formula & symmetry & case & method & remark & result \\
\hline
aqueous SiH$_{2}$(GeH$_{3}$)-GeH$_{3}$ + OH⁻ reaction (Si–Ge cleavage, SiGe cluster model) & - & no additional explicit H2O molecules, 1 mol/L etchant, associative route & DLPNO-CCSD(T)/CBS//B3LYP-D4 plus ωB97M-V/SMD solvation & this method missed its lab check; with so few waters the separated reactants lie too high, so the etchant seems too reactive & Gibbs free energy of association of the separated reactants into the reactant complex at 25 °C 16.0 kJ/mol; ΔG of TS1 for Si-O bond formation at 25 °C with respect to the separate reactants 33.4 kJ/mol; free-energy difference at 25 °C (first intermediate, an adduct, minus separated reactants) -13.7 kJ/mol; G$_{rel}$(TS2) at 25 °C (Si–Ge bond rupture, isolated reactants = 0) -10.0 kJ/mol; G$_{rel}$ of intermediate 2 after bond scission and attachment of a new group to the center (25 °C, reference: separated reactants) -47.0 kJ/mol; Gibbs energy ΔG of transition state 3 (hydrogen transfer step) with respect to infinitely separated reactants at 25 °C -21.8 kJ/mol \\
a shorted capacitor of wurtzite Al0.67Sc0.33N (0001) between Pt(111) electrodes & - & 8 cation planes thick, ordered alloy with zigzag chains of the rarer cation, fcc Pt strained to fit the film, single domain, with 1/3 F added for each outermost cation at its top interface, polarized toward the top interface & TASK on r2SCAN+rVV10 geometries & not checked against measurements & out-of-plane electric field in the film (negative when opposite to the polarization) -5.2 MV/cm \\
indium gallium zinc oxide & No. 160 & vanadium atom occupying a Zn lattice site, ordered approximant, q = +1 defect with 2 unpaired e⁻ & HSE06 & its small supercell probably lowers the symmetry & interatomic separation r(V-O) for the 3 O atoms closest to V 1.92 Å; spring constant along the V–O axis for each of the 3 nearest O atoms 10.1 eV/Å²; 4th shortest V–O interatomic distance 2.00 Å; k$_{stretch}$(V–O) for the 4th nearest O 4.9 eV/Å²; 5th shortest V–O interatomic distance 2.22 Å; k$_{stretch}$(V–O) for the 5th nearest O 0.1 eV/Å² \\
hydroxylated α-Al2O3(0001), with 15.3 bridging OH per nm² & - & band of the O-H stretch of hydrogen-bonded OH bonded to two Al (2 modes per cell) at the reacting site before the step O-H* + (O)2MoF4* → (O)3MoF3* + HF (earlier: MoF6 binds at O-H and loses F as HF, then the grafted group loses F as HF to another O-H), 1.4 nm² cell & PBEsol & not checked against measurements & IR intensity per cell from the dynamic dipole normal to the surface 64 km/mol \\
Al$_{2}$O$_{3}$ on the Ga-terminated (001) face of GaAs & - & Ga dangling bond (backed by two As and one O) with Mg in place of the Ga (charge +2; 0.2 Å into the amorphous Al2O3 from the interface; nearest its centre are Mg at 0.0 Å, O at 1.9 Å and O at 2.0 Å) in a stack & PBEsol on HSE06 geometries & atoms' shifts narrowly missed their lab check; one small model of the interface; includes a wider rearrangement of the stack; atoms move off their sites; the defect has rebonded away from its first site & defect-induced initial-state O 1s CLS of a single atom at 1.9 Å from the centre of the defect 0.70 eV; initial-state O 1s core-electron binding energy shift (ΔCEBE) induced by the defect on one atom lying 2.0 Å from its centre, the lower in value of 2 classes at that radius -0.06 eV; initial-state O 1s BE shift due to the defect for the atom with the higher of 2 distinct values 2.0 Å from its center 0.62 eV; defect-induced initial-state As 3d CLS of a single atom at 2.5 Å from the centre of the defect 0.85 eV; defect-induced initial-state Al 2p CLS of a single atom at 2.7 Å from the centre of the defect 0.24 eV; defect-induced initial-state O 1s CLS of a single atom at 3.0 Å from the centre of the defect 2.07 eV \\
formerly bare GaN(10-10) after exchanging 6.1 N per nm² for F at 3 F per N & - & 0.99 nm² slab cell & HSE06//r2SCAN+rVV10 & a rebuilt layer, which a real surface needn't reach & valence band maximum of the slab's upper half relative to vacuum -8.82 eV; conduction band minimum of the slab's upper half relative to vacuum -5.34 eV \\
disilicon dinitride oxide & No. 36 & Ag diffusing interstitially, path: the lowest for long-range travel along one line, charge 0 & r²SCAN & the supercell may bias an open shell's anisotropy; not checked against measurements & ΔP$_{min}$, lowest principal value of the transition-state elastic dipole tensor less the orientational average of the ground-state one (P > 0 for expansion) -3.0 eV; ΔP$_{2}$ (ΔP$_{1}$ ≤ ΔP$_{2}$ ≤ ΔP$_{3}$), principal values of the saddle-point elastic dipole minus the orientation-averaged ground-state dipole, positive = expansive 1.4 eV; max. principal value of the migration dipole tensor, transition state minus orientational average of the ground state (> 0 for expansion) 3.5 eV \\
clean hexagonal La$_{2}$O$_{3}$(0001) & - & etch step *OH + *OH → *O + H2O(g) (H2O forming from OH and a neighbouring OH; once the site has reacted with 2 HF), A$_{cell}$ = 1.20 nm² & HSE06-D3(BJ)//r2SCAN+rVV10 & the initial surface may have a lower form & computed pre-reaction bandgap of the thin slab with surface states 5.06 eV; highest occupied level of the slab relative to the vacuum level before reaction -6.13 eV; E$_{LUMO}$ (slab, before reaction, vs. vacuum) -1.07 eV \\
zirconium carbide & No. 225 & Ni atom occupying a Zr lattice site, chemical potentials bounded by the elemental phases or spontaneous vacancy formation, competing compounds not considered & RPBE on r2SCAN geometries & not checked against measurements & heat of solution of bulk nickel at the Zr-rich limit 4.79 eV; heat of solution of bulk nickel at the C-rich limit 3.91 eV \\
zincblende aluminum arsenide & No. 216 & As vacancy defect, total magnetization (μB): 1 for q = +2, 0 for q = +1 & r2SCAN + one-dimensional multiphonon theory with HSE06 coupling & one charge is never the lowest (negative U); other routes probably dominate; such values missed their lab check badly, and real capture can be far faster & hole capture cross section by direct multiphonon emission at room temperature for the defect in charge state +1 1.9e-23 cm² \\
CHCHCCH(O)CH$_{2}$CHCC* on Rh(100) & - & - & rev-vdW-DF2 & - & q$_{Bader}$(ads) -1.21 e; work function change upon adsorption at one adsorbate per 1.16 nm² -0.87 eV; highest unscaled harmonic adsorbate frequency ω$_{max}$ 3004 cm-1 \\
β-Ga2O3 & C2/m & Li on Ga's site next to a vacancy of O, on the O site with 3 Ga neighbours at a mean 1.91 Å and the Ga site with 6 O neighbours at a mean 2.00 Å, net spin 1 μB at charge -1 and 0 μB at charge -2, in a metastable form at charge -2 & r²SCAN & one charge is never the lowest (negative U); such values missed their lab check & lattice relaxation energy in charge state -1, starting from the relaxed structure of charge state -2 1.65 eV; Huang–Rhys factor in charge state -1, starting from the geometry of charge state -2 60; effective mode energy in charge state -1, one-dimensional -1/-2 configuration coordinate 24 meV; lattice relaxation energy in charge state -2, starting from the relaxed structure of charge state -1 1.16 eV; Huang–Rhys factor in charge state -2, starting from the geometry of charge state -1 42; effective mode energy in charge state -2, one-dimensional -1/-2 configuration coordinate 23 meV \\
a-In–Ga–Zn–O with cation ratio In:Ga:Zn = 2:1:1 & - & In atom (bonded to 5 O; 3.23 Å from the defect) at an O vacancy with one H 2.3 Å away (charge -1; as H on metal; the missing O was bonded to 1 In and 2 Ga; the metals nearest to the vacant site are Ga at 1.7 Å, In at 1.7 Å, Ga at 2.2 Å, Zn at 3.2 Å and In at 3.2 Å) & LAK on r2SCAN geometries & such values missed their lab check, which had only other elements; a learned potential made the glass; it may ionize in a larger cell; metals trap two of the electrons, and in HSE06 such forms are almost never as stable as charge +1 & ¹¹⁵In quadrupole coupling C_Q (eQV_zz/h) 189 MHz \\
Mo(110)/a-SiO$_{2}$/Mo(110) stack with 1.8 extra O atoms per nm² & - & added B atom (bonded to 2 O at 1.39 to 1.40 Å and 3 Mo at 2.27 to 2.67 Å; 1.7 Å into the amorphous SiO2 from the electrode's outer plane) at interstitial B (1.7 Å into the amorphous SiO2 from the electrode's outer plane) in a stack & PBEsol ΔSCF on r2SCAN geometries & atoms' shifts narrowly missed their lab check; one small model of the interface; the stack has a lower, rebuilt form; includes a wider rearrangement of the stack; the oxide's binding energies are probably too high & B 1s BE (vs. E$_{F}$, calibrated to one measured line) 191.07 eV \\
an SnS-type monolayer of SnSiSeTe (Si and Te above, Sn and Se below) & - & uniform polarization reversal at fixed lattice & LDA & not checked against measurements & energy barrier ΔE for ferroelectric switching 7.11 meV per 4-atom cell \\
4H-SiC(000-1), with one H on each top C atom & - & etch step (*Si)3CH + O(g) → (*Si)3C• + OH(g) (O• taking H), 0.98 nm² cell & RPBE//r2SCAN+rVV10 & r2SCAN+rVV10 missed its lab check on barriers; on the hexagonally stacked one of this polytype's two terraces; semilocal DFT tends to lower or remove radicals' barriers & E$_{TS}$ − E$_{separated}$ reactants -0.36 eV \\
H-terminated Si$_{0.5}$Ge$_{0.5}$(100)-(2×1) with one H per dimer atom & - & etch step (*Ge)2(*SiH)Ge• + CHF3(g) → (*Ge)2(*SiH)GeF + CHF2(g) (the dangling bond taking F from CHF3), A$_{cell}$ = 1.22 nm² & transition-state theory on r2SCAN+rVV10 & this method missed its lab check on barriers; one random arrangement of the alloy; semilocal DFT tends to lower or remove radicals' barriers & log10 of the reaction rate per free site in s⁻¹ from the gas phase at 1 Torr and 25 °C -17.4; log10 of the reaction rate per free site in s⁻¹ from the gas phase at 1 Torr and 250 °C -8.5; log10 of the reaction rate per free site in s⁻¹ from the gas phase at 1 Torr and 600 °C -3.6; log10 of the rate constant in s⁻¹ for reaction from the adsorbed state at 25 °C -10.1; log10 of the rate constant in s⁻¹ for reaction from the adsorbed state at 250 °C -0.2 \\
molybdenum mononitride & No. 62 & Br bound to the Mo vacancy, Br adjacent to 5 Mo and 6 N, with off-site displacement of host N & r²SCAN & rough, from a coarse k-mesh & relaxation volume 14.9 Å³ \\
reaction Al(CH3)2Cl* → Al(CH3)2* + Cl* on Al-terminated θ-CuAl2(001) precovered with 2.2 hfac per nm² & - & 1.83 nm² cell, hfac: hexafluoroacetylacetonate & RPBE//rev-vdW-DF2 & the layer has a lower arrangement that the search missed; the surface itself rearranges; counts from the reactant's rearranged layer; the top may be too high, as its layer is in a higher form than the reactant's; the search may have missed a lower arrangement of the layer; any barrier to entering the layer is left out & energy of the activated complex relative to the reactant in the gas phase 1.48 eV \\
surface reaction SiH$_{3}$N(CH$_{3}$)$_{2}$* → N(CH$_{3}$)$_{2}$* + SiH$_{3}$* over Si-terminated tetragonal WSi$_{2}$(112) pre-covered by 18.5 W atoms per square nanometre & - & slab cell with a surface area of 1.24 nm² & harmonic transition-state theory on RPBE//rev-vdW-DF2 & a pose with a barely broken bond is lower; an adsorbed state may be short-lived; it may split as it lands; the barrier may be too high, as the path starts above the reactants' lowest state; the layer is metastable; may be too fast, as any rise to the separated fragments isn't counted; further bonds break past the saddle & log10(k$_{f}$/s⁻¹) at 200 °C 2.4; log10(k$_{f}$/s⁻¹) at 300 °C 4.2; log10(k$_{f}$/s⁻¹) at 400 °C 5.5 \\
single Al adatom at an A step (with a square microfacet) of Zn(0001) & - & - & transition-state theory on RPBE with r2SCAN+rVV10's prefactor & the same calculation in r2SCAN+rVV10 missed its lab check on barriers; the adatom is metastable, as it's lower once it enters or rearranges the surface & hopping rate per path along the step edge, at its foot, at 25 °C 8.2e+09 s⁻¹; hopping rate per path along the step edge, at its foot, at 100 °C 2.9e+10 s⁻¹; hopping rate per path along the step edge, at its foot, at 250 °C 1.2e+11 s⁻¹ \\
wurtzite aluminum nitride & No. 186 & complex of a Ge atom occupying an Al lattice site and a Si atom occupying an Al lattice site, charge +1, spin 1/2, about Cs symmetry, nucleus: Al with 4 N at 1.88 to 1.90 Å, 3.16 Å from the atom with the most spin, mean of 2 alike & DD-PBE0 on HSE06 geometries & this charge is never the stable one & Voronoi atomic spin population ρ 0.008 electrons \\
otherwise hydrogen-terminated diamond(110) & - & reaction CH3* + H* → CH4(g) (recombinative desorption) at two bonded surface atoms (C-CH3 and C-H), in-plane supercell area 1.07 nm² & rev-vdW-DF2//r2SCAN+rVV10 & not checked against measurements & energy of reaction to the separated products 1.86 eV; ΔE$_{rxn}$ (adsorbed products, before desorption) 1.72 eV; desorption energy of the gas-phase product 0.14 eV \\
interstitial hydrogen close to the interface of a-HfO$_{2}$ on 1L WS$_{2}$ & - & layer: amorphous HfO$_{2}$, distance from interface 1: 4.3 Å, bonded atoms: 1 Hf + 1 O (charge +1), 2 Hf (charge -1) & r2SCAN+rVV10 & one site in one model; one charge is only metastable; the same calculation in HSE06 missed its lab check & trap energy above the valence band of 1L WS$_{2}$, +1/0 transition 3.79 eV \\
amorphous Ga-Zn-O with Ga:Zn = 1:5 & - & Zn atom (bonded to 4 O; to 5 O without the defect; 2.64 Å from the defect) at interstitial H (charge -1; as H on metal; nearest metals Zn at 1.8 Å, Zn at 1.8 Å, Zn at 2.6 Å, Zn at 2.8 Å and Zn at 2.8 Å) & r²SCAN & not checked against measurements; a learned potential made the glass; usually not the lowest form at this charge; without the cell's charged background, about 0.2 eV higher per unit of positive charge; with the core hole its sign may differ & initial-state chemical shift of the Zn 1s binding energy from its mean in the defect-free film -0.02 eV; initial-state contribution to the Zn 1s binding energy shift, referenced to the same atom with no defect present 0.11 eV \\
diamond-cubic germanium & - & complex of a substitutional Sb impurity and a F interstitial, at the measured lattice, charge 0, atom: Sb with 1 F at 2.31 Å and 4 Ge at 2.62 to 2.63 Å, part of the defect & r²SCAN & - & Sb Bader charge q (ground state) 0.30 e \\
amorphous In-Zn-O with In:Zn = 2:1 & - & O atom (bonded to 3 In and 1 Zn; 2.55 Å from the defect) at an O vacancy holding one H (charge -1; as H on metal; the missing O was bonded to 3 In; nearest metals In at 1.9 Å, In at 2.0 Å, In at 2.7 Å, Zn at 3.0 Å and Zn at 3.1 Å) & HSE06 on r2SCAN geometries & such values missed their lab check; a learned potential made the glass; it may ionize in a larger cell; metals trap two of the electrons, and in HSE06 such forms are almost never as stable as charge +1 & ¹⁷O quadrupole coupling constant (C_Q) 4.92 MHz \\
oxidation of the Si–Si bond in the silicon cluster model SiF$_{3}$-SiH$_{3}$ by HO$_{2}$⁻ in aqueous solution & - & stepwise oxidative pathway, 1 M etchant, 3 added explicit waters & ωB97M-V/SMD//B3LYP-D4 & this method missed its lab check & E$_{elec}$ rel. to isolated reactants (TS1, Si-O formation, 2 × H transfer) -31.0 kJ/mol; electronic energy of formation of the first intermediate (adduct) from the isolated reactants -134.5 kJ/mol; electronic energy of the second transition state relative to the separated reactants (Si-O forms and 3 H transfers) -60.8 kJ/mol; electronic energy of the adduct intermediate IM2 with respect to the separated reactants -105.2 kJ/mol; electronic energy of TS3 (Si-O bond cleavage) relative to the separated reactants -102.1 kJ/mol \\
low-cristobalite SiO$_{2}$(101) (single-silanol coverage: 4.9 nm⁻²) & - & band of the rock of CH3 bonded to N (the highest in wavenumber of 3 such; 3 modes per cell) at the reacting site before the step O-Mo(NMe2)3* → O-MoH(NMe2)2* + MeN=CH2 (earlier: Mo(NMe2)4 binds at O-H and loses NMe2 as HNMe2), 1.6 nm² per periodic cell & r2SCAN+rVV10 & not checked against measurements & IR intensity per cell from the dynamic dipole normal to the surface 3.5 km/mol \\
hydroxylated m-HfO$_{2}$(-111) termination (per nm²: 2.3 terminal OH, 2.3 μ-OH, 2.3 H$_{2}$O) & - & F atom (in C4F5; bonded to C; F-C 1.31 Å; one of 2 alike) of reacted hexafluorobutadiene (split into F (on Hf) and C4F5 (on O)), at a coverage of 0.76/nm² & r2SCAN on r2SCAN+rVV10 geometries & other products may be lower & ground-state q$_{Bader}$(F) -0.65 e; Bader charge of F with the core hole (hole charge included) 0.07 e; gain in QTAIM electron population of the adsorbate due to the core hole (exaggerates the charge transfer) 0.15 \\
ZrF$_{2}$* → ZrF* + F* elementary reaction on Si-terminated ZrSi$_{2}$ ((021) facet, axes c < a < b) & - & - & rev-vdW-DF2 & this method puts whole depositions too far uphill & ΔE of reaction with adsorbates at infinite separation 0.24 eV \\
amorphous Ga-Zn-O with Ga:Zn = 2:1 & - & Ga atom (with a share of the trapped electrons; neighbours O at 1.88, 1.89 and 1.95 Å; nearest metal Ga at 2.62 Å; 1.5 Å from the defect) at an O vacancy (charge 0; the missing O was bonded to 2 Ga and 1 Zn; nearest metals Ga at 1.5 Å, Ga at 1.5 Å, Zn at 2.3 Å, Ga at 2.9 Å and Ga at 3.3 Å) & r2SCAN ΔSCF & not checked against measurements; a learned potential made the glass & Ga 2p chemical shift in binding energy, referenced to the average of all Ga sites in the defect-free film -0.30 eV \\